Computed values

gas-phase reaction InBr3(OMe2) → InBr3 + Me2O
functional: CCSD(T)//PBE0-D3(BJ)
bond dissociation enthalpy (BDE) at 298 K: 95.7 kJ mol⁻¹

amorphous InGaZnO<sub>4</sub> with a low mass density of 4.75 g cm⁻³, O atom (bonded to 3 In and 1 Zn; to 2 In and 1 Zn without the defect; 3.22 Å from the defect) at interstitial H (charge -1; as H on metal; nearest metals Zn at 1.7 Å, In at 1.8 Å, Zn at 2.9 Å, In at 3.2 Å and Ga at 3.3 Å)
functional: HSE06 on r2SCAN geometries
remark: such values missed their lab check; a learned potential made the glass; usually not the lowest form at this charge; the sign means little, as η is near 1
¹⁷O quadrupolar coupling constant C_Q: 1.62 MHz

gas-phase dissociation MoO2Cl(OMe)⁺ → MoO2(OMe) + Cl⁺
functional: ωB97M-V//ωB97X-D3(BJ)
remark: not checked against measurements
E<sub>diss</sub> at 0 K: 6.44 eV

breakdown of Al(C2H5)Cl2 already adsorbed on Al/Sc-terminated Al3Sc(111) into AlCl2* and C2H5*
functional: r2SCAN+rVV10//rev-vdW-DF2
remark: this method puts whole depositions too far uphill
ΔE<sub>r</sub> (each adsorbed species calculated separately): 0.11 eV

Si(001)-(2×1):H surface with SB steps of the rebonded type, bare only at the reaction site, reaction BH3(g) → BH2* + H* (dissociative adsorption) at the two atoms of the upper terrace's last dimer (bare Si and bare Si), 4.73 nm² simulation cell
functional: rev-vdW-DF2//r2SCAN+rVV10
remark: not checked against measurements
binding energy before reaction (negative if bound): -2.03 eV
reaction energy from separated reactants to product: -2.00 eV

CH<sub>2</sub>CHCHCH<sub>2</sub> adsorbed on the Mo(110) surface
functional: rev-vdW-DF2
remark: this method missed its lab check
E<sub>ad</sub> (negative = bound): -2.90 eV
formation energy relative to CH<sub>4</sub>(g) and H<sub>2</sub>(g): 1.87 eV

ScGe2 (space group Cmcm)
functional: r2SCAN
remark: not checked against measurements
Sc-p fraction of the projected DOS at the Fermi energy: 1 %
Sc d-orbital share of the PDOS at E<sub>F</sub>: 47 %
Ge-s fraction of the projected DOS at the Fermi energy: 5 %
Ge-p fraction of the projected DOS at the Fermi energy: 45 %
Ge d-orbital share of the PDOS at E<sub>F</sub>: 1 %

aqueous conversion of [Ca(OH)(H2O)6]⁺ (capped trigonal prismatic, singlet) to [Ca(OH)(H2O)5]⁺ (octahedral, singlet), balancing H2O in the liquid state
functional: ωB97M-V/SMD//B3LYP-D4 with 12 explicit outer waters and a learned potential's vibrations
remark: not checked against measurements; unsure by about 10 kJ/mol
ΔG°(25 °C): 8.0 kJ mol⁻¹

amorphous Si<sub>3</sub>N<sub>4</sub> surface with 4.3 NH<sub>2</sub> nm⁻² and 4.3 NH nm⁻², reaction N-H* + MoO2Cl2 → N-MoO2Cl* + HCl at a full inhibitor layer of CF3COOH (bound by CF3COOH + NH2* → C2O2F3* + NH3; 3.4 per nm²), 10 Pa gas pressure, 1.16 nm² cell
functional: transition-state theory on optB88-vdW//r2SCAN+rVV10
remark: not checked against measurements; its edge-sharing tetrahedra may be unusually reactive; one patch of a glass that a learned potential made; the slab has a lower form; with estimated vibrations
activation energy for reaction out of the adsorbed state from the Arrhenius equation at 400 °C: 1.34 eV
common logarithm of the forward reaction rate coefficient (per second, from the adsorbed state) at 400 °C: 3.2
log10 of the rate constant of the reverse reaction in s⁻¹ at 400 °C: 10.7
log10 of the reactive uptake coefficient at 400 °C: -8.5

wurtzite AlN (space group P63mc), Zn on Al's site, net spin 2 μB at charge +1 and 1 μB at charge 0
functional: r2SCAN
remark: one charge would lose its carrier to a band; such barriers missed their lab check, and real ones can be far lower
classical thermal barrier for hole capture from the 1D configuration-coordinate model, starting charge state 0: 0.18 eV

zircon-type HfSiO<sub>4</sub>, vacant silicon site (VSi), total spin moment of 2 μB in the -2 charge state and 1 μB in the -3 charge state
functional: r2SCAN
remark: one charge is never the lowest (negative U); the spin is unsure; the carrier changes its orbital on the way; such barriers missed their lab check, and real ones can be far lower
Marcus barrier for hole capture in charge state -3: 0.17 eV

RuTiSi (space group Ima2, No. 46), relaxed using the r2SCAN functional, c the shortest axis and b the longest
functional: r2SCAN+SOC + Boltzmann transport with a constant relaxation time
remark: the same calculation in r2SCAN missed its lab check on Hall coefficients for a constant mean free path; a component's sign depends on the scattering that is assumed; so anisotropic that a polycrystal's value can lie far from the mean
295 K ordinary Hall coeff. (low field, B along a, − for electrons, + for holes): -4.07 ×10⁻¹⁰ m³/C
normal Hall coefficient at 295 K (low field along b, negative for n-type conduction): 8.10 ×10⁻¹⁰ m³/C
ordinary Hall resistivity per unit field ρ<sub>H</sub>/B at 295 K for weak B along c (negative for electron-like conduction): -4.98 ×10⁻¹⁰ m³/C
direction-averaged ordinary low-field Hall coefficient R<sub>H</sub> at 295 K (negative for electrons): -0.315 ×10⁻¹⁰ m³/C

alpha-Co, cadmium on a lattice site (CdCo)
functional: RPBE
remark: this method missed its lab check
V<sub>rel</sub>: 8.8 Å^3
rate of change of formation energy with (001) in-plane biaxial tensile strain: -150 meV/%
formation energy change per unit tensile strain under [100] uniaxial stress: -43 meV/%

antipolar orthorhombic (Pbca) Hf0.5Zr0.5O2 with Fe on 12.5% of the cation sites and compensating vacancies on 3.12% of the O sites, stress-free, one quasi-random Hf14Zr14Fe4O62 cell
functional: HSE06 on r2SCAN+rVV10 geometries
remark: not checked against measurements
theoretical energy band gap (counting any defect levels): 3.86 eV

the gas-phase dissociation CCl2 → CCl + Cl
functional: B2GP-PLYP-D3(BJ)//ωB97X-D3(BJ)
remark: not checked against measurements
bond dissociation energy at 0 K: 3.21 eV

hydroxylated MgO(111), with 13.1 bridging OH per nm², band of the bend of OH bonded to Hf and three Mg (the higher in wavenumber of 2 such; one mode per cell) at the reacting site after the step O-H* + HfCl4 → O-HfCl3* + HCl, 0.9 nm² cell
functional: r2SCAN+rVV10
remark: not checked against measurements; the product may have lower forms
absolute IR intensity A per cell (E-field perpendicular to the surface): 99 km/mol

polar orthorhombic (Pca21) ZrO2 with Al on 6.25% of the cation sites, Ge on 3.12% of the cation sites and compensating vacancies on 1.56% of the O sites, stress-free, one quasi-random Zr29Al2GeO63 cell
functional: PBEsol
remark: not checked against measurements; the polar phase is strongly distorted
average high-frequency dielectric constant ε<sub>∞</sub>: 5.35

amorphous SiOCN with 11 at.% H (Si<sub>40</sub>O<sub>40</sub>N<sub>18</sub>C<sub>10</sub>H<sub>14</sub> model), reaction Si-N + H2O → Si-OH + H-N of one molecule with one Si-N bond, lowest value found among bonds of this type
functional: r2SCAN on r2SCAN+rVV10 geometries
remark: the same calculation in r2SCAN+rVV10 missed its lab check on reaction energies; the glass is a bond-switching model
energy of reaction from the separated gas molecule and glass, negative when energetically favored: -1.40 eV

N(CH3)3 adsorbed on Ru(0001)
functional: r2SCAN+rVV10//rev-vdW-DF2
remark: the same calculation in rev-vdW-DF2 missed its lab check
E<sub>ad</sub> (negative = bound): -1.56 eV
formation energy relative to CH<sub>4</sub>(g), NH<sub>3</sub>(g) and H<sub>2</sub>(g): 1.40 eV

amorphous indium-gallium oxide (3:1 In:Ga), In atom (bonded to 6 O; 3.01 Å from the defect) at interstitial H (charge -1; as a hydroxyl; nearest metals Ga at 2.4 Å, Ga at 2.5 Å, In at 2.7 Å, Ga at 2.8 Å and In at 3.0 Å)
functional: LAK on r2SCAN geometries
remark: such values missed their lab check, which had only other elements; a learned potential made the glass; it may ionize in a larger cell; metals trap two of the electrons, and in HSE06 such forms are almost never as stable as charge +1; includes a lasting rearrangement of the glass
quadrupole coupling constant C_Q of ¹¹⁵In: 213 MHz

I_Mo defect 0.6 Å beneath the Si-terminated (110) surface of Mo<sub>3</sub>Si, iodine relaxes away from the ideal site
functional: rev-vdW-DF2
remark: metastable, as the impurity lies lower away from the site
vertical position of I above the clean surface's outermost atoms: 0.97 Å
deviation of the iodine atom from the regular lattice position: 2.17 Å
I–Si nearest-neighbour distance: 2.86 Å
I–Mo nearest-neighbour distance: 2.96 Å
Bader charge on I: -0.25 e
maximum atomic displacement d<sub>max</sub> in the host: 0.14 Å

gaseous BH2(SMe2), name: (dimethyl sulfide)dihydridoboron
functional: ωB97M-V//ωB97X-D3(BJ)
remark: not checked against measurements
adiabatic EA with the anion optimized to a complex of weakly interacting fragments: 1.53 eV

reaction Hf(N(CH3)2)2(NH2)* → Hf(N(CH3)2)2* + NH2* on Hf/N-terminated HfN(100)
functional: rev-vdW-DF2
remark: the program warned about an electronic state
hafnium-nitrogen distance in the activated complex (bond being broken): 3.06 Å
rigid-slab imaginary frequency at the first-order saddle point, given as a positive number: 184 cm^-1
total net Bader charge of the adsorbed species in the TS geometry: -0.86 e
ZPVE correction to the forward barrier height: -0.05 eV

interstitial O in amorphous In-Ga oxide (In:Ga = 1:5), at a site where it rests at charge 0 as a peroxide ion, with O bonded to Ga at 1.95 Å, Ga at 1.98 Å, and O bonded to Ga at 1.92 Å, In at 2.58 Å
functional: DD-PBE0
remark: a learned potential made the glass; not checked against measurements, and a related check on crystals missed; a single hole may be bound too weakly; one site in one model
acceptor level (0/-) below E<sub>c</sub>: 1.88 eV
double acceptor level (-/2-) below E<sub>c</sub>: 2.24 eV
acceptor level (0/-) above E<sub>v</sub>: 2.44 eV
double acceptor level (-/2-) above E<sub>v</sub>: 2.08 eV